Computed values

With transition-state theory on r2SCAN+rVV10, we obtain for tetrakis(tert-butoxo)hafnium adsorbed on a full inhibitor layer of butylphosphonic acid (bound by BuPO3H2 + OH* → PC4H10O3* + H2O; 3.4 per nm²), less one molecule per cell, on amorphous SiO2 with 4.1×10¹⁴ OH/cm² (1.45 nm² supercell) (remark: not checked against measurements; one patch of a glass that a learned potential made; the slab has a lower form; with estimated vibrations) a common logarithm of k_des in s⁻¹ for the molecularly adsorbed species leaving intact at 150 °C of 12.1. With HSE06 hybrid DFT, we obtain for substitutional C on the N site neighboring H in an interstitial position in aluminum nitride (charge +1, spin 1/2, about Cs symmetry, nucleus: N with 4 Al at 1.85 to 1.92 Å, 3.09 Å from the atom with the most spin, mean of 2 alike) an atomic p spin population ρp (PAW sphere) of 0.033 electrons. Calculations on the (100) facet of AlCu [C2/m, no. 12] (outer planes as cut: Cu/Al/Al/Cu at depths of 0.0/0.1/0.5/1.3 Å, axes: 12.1 × 4.1 × 6.9 Å) with optB88-vdW//rev-vdW-DF2 (remark: not checked against measurements) yield a surface energy γ of 1.39 J m⁻². With ωB97M-V//r2SCAN+rVV10, we obtain for (3-dimethylaminopropyl)dimethylindium adsorbed on bare amorphous InGaZnO4 (coverage 0.86 per nm², reacted: split into InC6H15N (on O) and CH3 (on In), 1 In-C bond opened) (remark: not checked against measurements; one small patch, and a learned potential made the glass; other products may be lower) a reactive adsorption energy relative to the gas-phase molecule (negative = exothermic) of -2.73 eV. With PBEsol ΔSCF on r2SCAN+rVV10 geometries, we obtain for a Ru atom (in C14H17Ru; bonded to 10 C) of the adsorbed product of the step Ru(EtCp)2 → C14H17Ru* + H* (Ru(EtCp)2 dissociates at a C-H bond of an ethyl's CH3) on Ru(0001) slab with an ordered (2×2) overlayer of O adatoms in threefold hcp positions (¼ monolayer) (adsorbate coverage of 0.99 per nm²) (remark: its lab check passed, but had no case like this; the product may have lower forms; less sure for a transition metal in a compound) a Ru 3d5/2 core-electron binding energy (CEBE) from EF on a scale anchored to one measured line of 280.03 eV and a Ru 3d5/2 core-level shift with respect to the substrate line of 0.04 eV. Calculations on the reaction APTES → C9H22NO3Si* + H* (by N-H scission; APTES = (3-aminopropyl)triethoxysilane) on amorphous Al2O3 with 7.2×10¹⁴ OH/cm² (1.11 nm² supercell) with r2SCAN+rVV10 (remark: not checked against measurements; one patch of a glass that a learned potential made; the slab has a lower form) yield an E(adsorbed products) − E(separated reactants) of -0.99 eV. Calculations on CoI2 adsorbed on Co(0001) with rev-vdW-DF2 yield a minimum Co-Co bond length between adsorbate and surface of 2.26 Å, a closest I(ads)–Co(surf) contact of 2.69 Å and an adsorbate Co–I bond length of 2.60 Å. Calculations on substitutional Ga at the Si site 1.4 Å below the Si-terminated (011) surface of MnP-type RhSi (unit cell with b < a < c) with r2SCAN+rVV10 on rescaled rev-vdW-DF2 geometries (remark: the same calculation in rev-vdW-DF2 missed its lab check on pure metals) yield an E_form(Ga_Si) with respect to GaH3(g) − 3/2 H2(g) and solid Si of -0.76 eV and a ΔE_seg (this site minus the equivalent site at 4.2 Å depth) of 0.09 eV. Calculations on the cleavage of the Si–N bond of the silicon nitride cluster model Si(OH)3-N(SiH3)2 by H3PO4 in aqueous solution (1 M etchant, 3 more waters treated explicitly, associative channel) with ωB97M-V/SMD//B3LYP-D4 (remark: this method missed its lab check; the change with temperature is unreliable; ωB97M-V's Si-N barriers are far below those from measured etch rates) yield a Gibbs free energy barrier at 80 °C (largest rise from the reactants or any preceding minimum) of 85.2 kJ mol⁻¹, a base-10 logarithm of the per-bond Eyring rate in s⁻¹ at 80 °C and an etchant concentration of 1 mol L⁻¹ of 0.3, a Gibbs free energy barrier at 160 °C (largest rise from the reactants or any preceding minimum) of 104.3 kJ mol⁻¹ and a base-10 logarithm of the per-bond Eyring rate in s⁻¹ at 160 °C and an etchant concentration of 1 mol L⁻¹ of 0.4. With r2SCAN+rVV10, we obtain for hydroxylated monoclinic HfO2(-111), with 2.3 terminal OH and 2.3 bridging OH per nm², after replacing 1.5 OH per nm² by Br (1.31 nm² cell) a valence band maximum of the slab's upper half relative to vacuum of -6.81 eV and a LUMO level of the upper half of the slab relative to vacuum of -2.31 eV. With HISS, we obtain for Nb in an interstitial position in silicon (total spin moment of 2 μB in the +1 charge state and 1 μB in the 0 charge state) (remark: such values missed their lab check) a full width at half maximum of the emission band at 0 K for electron capture at charge +1 of 0.11 eV and a FWHM at 0 K of the luminescence from hole capture by a centre of charge 0 of 0.11 eV. With r2SCAN+rVV10//rev-vdW-DF2, we obtain for CHNH* → HCN* + H* on Al/Ir-terminated IrAl(110) (remark: not checked against measurements) a reaction energy for separately adsorbed reactants and products of 0.19 eV.